{"compound": "single Si vacancy in the near-interface region of Al2O3 on (001)-oriented Si", "system": "4.6 Å into the Si from interface 2, the lower (001) face of Si against Al2O3, at a site bonded to 4 Si", "method": "HISS", "remark": "one site in one model; shallow levels aren't counted; a nearby site is lower; a lower state of another sort isn't counted", "q(E_F = E_VBM), Si [e]": 1, "stable defect charge at the n-type limit of the Si gap (E_F = E_CBM) [e]": -2}
{"compound": "(101) surface of α-cristobalite SiO2 with 4.9 Q³ silanols/nm²", "system": "band of the antisymmetric deformation of CH3 bonded to N (12 modes per cell) at the reacting site after the step Zn-O-H* + Hf(NMe2)4 → Zn-O-Hf(NMe2)3* + HNMe2 (earlier: ZnMe2 binds at O-H and loses Me as CH4, then H2O replaces the grafted group's Me with OH, releasing CH4), simulation cell of 1.6 nm²", "method": "rev-vdW-DF2", "remark": "such values missed their lab check in r2SCAN+rVV10; the product may have lower forms", "harmonic freq. (intensity-weighted avg.) [cm⁻¹]": 1437}
{"compound": "gallium arsenide GaAs", "system": "H_i–Mg_Ga, charge -1, spin 1/2, about Cs symmetry, nucleus: Mg with 1 H at 2.08 Å and 4 As at 2.53 to 2.58 Å, part of the defect, 2.08 Å from the atom with the most spin", "method": "DD-PBE0 on HSE06 geometries", "remark": "this charge is never the stable one; not fully relaxed", "e²qQ/h for ²⁵Mg [MHz]": 4.36, "spin-up minus spin-down electron count in the atom's Voronoi cell [electrons]": 0.026}
{"compound": "gas-phase dissociative electron attachment e⁻ + Co(MeCp)(chd) → Co(chd)⁻ + MeCp", "system": "chd: 1,3-cyclohexadiene", "method": "PBE0-D3(BJ)//ωB97X-D3(BJ)", "remark": "not checked against measurements; the double hybrid and the other functionals disagree; a ground state's spin is unsure", "thermochemical onset at 0 K [eV]": 3.45}
{"compound": "clean InAs(111)B-2×2", "system": "reaction GaCl3(g) → GaCl2* + Cl* (dissociative adsorption) at two atoms of one trimer (bare As and bare As), 1.92 nm² cell", "method": "transition-state theory on HSE06-D3(BJ)//r2SCAN+rVV10", "remark": "r2SCAN+rVV10 missed its lab check on barriers", "common logarithm of the barrier-crossing frequency per free site, in s⁻¹, from the gas at 1 Torr and 400 °C": -0.5, "common logarithm of the barrier-crossing frequency per free site, in s⁻¹, from the gas at 1 Torr and 550 °C": 0.0, "common logarithm of the barrier-crossing frequency per free site, in s⁻¹, from the gas at 1 Torr and 700 °C": 0.3, "log10 of the rate constant in s⁻¹ from the adsorbed state at 400 °C": 1.8, "log10 of the rate constant in s⁻¹ from the adsorbed state at 550 °C": 3.8, "log10 of the rate constant in s⁻¹ from the adsorbed state at 700 °C": 5.2}
{"compound": "the reaction CH3CH(CH3)OH* → CH3C(CH3)OH* + H* on Ru(0001) precovered with 2.9 CH2CHCH2 per nm²", "system": "1.02 nm² cell", "method": "optB88-vdW//rev-vdW-DF2", "remark": "the same calculation in rev-vdW-DF2 missed its lab check on clean surfaces' barriers; any barrier to entering the layer is left out", "transition-state energy relative to the gas-phase reactant [eV]": 0.27}
{"compound": "amorphous InZnO_x (In/Zn = 2/1)", "system": "O atom (bonded to 1 In and 3 Zn; 3.53 Å from the defect) at an O vacancy (charge +2; the missing O was bonded to 2 In and 1 Zn; nearest metals In at 2.4 Å, Zn at 2.6 Å, In at 2.8 Å, In at 3.0 Å and In at 3.1 Å)", "method": "LAK on r2SCAN geometries", "remark": "such values missed their lab check; a learned potential made the glass", "C_Q (e²qQ/h) of ¹⁷O [MHz]": -1.28}
{"compound": "isolated slab with 6 metal-atom layers built from bulk P21/c ZrO2 in the (001) orientation", "system": "(2×1) slab cell, clean, 1 Ca-for-Zr substitution and 1 V_O per 54 Å² surface unit cell, dopants in the surface cation plane", "method": "LDA on r2SCAN+rVV10 geometries", "remark": "not checked against measurements", "solution energy per Ca, taking up rock-salt CaO and giving off monoclinic ZrO2 [eV per Ca]": -0.841, "change in vacuum-level discontinuity on dopant incorporation (surface near the dopants minus remote surface) [eV]": -1.37}